Calculated properties

| formula | symmetry | expt. | method | result |
|---|---|---|---|---|
| InNa₂S₄Tl | P2/m | - | HSE06 | calculated minimum direct band gap 1.64 eV; calculated band gap including spin-orbit coupling 1.53 eV |
| ordered Mg₀.₆Zn₀.₄O | C2/m | - | HSE06 | calculated minimum direct band gap 4.83 eV |
| InP₂Tl | I4̄2d | - | HSE06 | calculated minimum direct band gap 0.48 eV; calculated band gap including spin-orbit coupling 0.44 eV |
| antifluorite potassium selenide | - | density 2.29 g/cm³ | HSE06 | calculated minimum direct band gap 3.09 eV; mass density 2.28 g/cm^3; energy relative to the most stable decomposition products -193 meV atom⁻¹ |
| Cs4Na3CaSbTe3 | P21/m | - | HSE06 | calculated minimum direct band gap 2.41 eV; calculated band gap including spin-orbit coupling 2.27 eV |
| Ag2MgBe3Al2Te8 | P1 | - | r²SCAN+rVV10 | calculated minimum direct band gap 2.41 eV |
| Al₂MgN₄Si | P2₁ | - | HSE06 | calculated minimum direct band gap 5.52 eV |
| BeCsH₅Si | C2/m | - | r²SCANh | calculated minimum direct band gap 4.25 eV; mass density 2.01 g/cm^3; energy relative to the most stable decomposition products 15 meV atom⁻¹ |
| actinium sulfide | Pnma | Ac2S3 (cubic Ce2S3 type, I-43d): density 6.75 g/cm³ (X-ray density from lattice constants, X-ray diffraction) | HSE06 | calculated minimum direct band gap 1.96 eV; calculated band gap including spin-orbit coupling 1.92 eV; mass density 6.59 g/cm^3; energy relative to the most stable decomposition products 8 meV atom⁻¹ |
| GeHP | R3m | - | HSE06+D3 | calculated minimum direct band gap 2.97 eV; calculated band gap including spin-orbit coupling 1.84 eV; mass density 3.33 g/cm^3; energy relative to the most stable decomposition products 113 meV atom⁻¹ |
| Tl3Y5O12 | P63mc | - | HSE06 | calculated minimum direct band gap 2.69 eV; mass density 7.00 g/cm^3; energy relative to the most stable decomposition products 35 meV atom⁻¹ |
| BaS₄SiSr | Pnma | - | HSE06 | calculated minimum direct band gap 3.94 eV; calculated band gap including spin-orbit coupling 3.94 eV |
| Bi₂ClNaOS₂ | P4/nmm | - | HSE06 | calculated minimum direct band gap 1.35 eV |
| Li5Cu3Te4 | P-43m | - | r²SCAN+rVV10 | calculated minimum direct band gap 1.83 eV |
| europium(II) metaborate | Pbcn | - | HSE06 | calculated minimum direct band gap 2.47 eV |
| AsCs₂InTe | Pbcm | - | HSE06 | calculated minimum direct band gap 1.92 eV |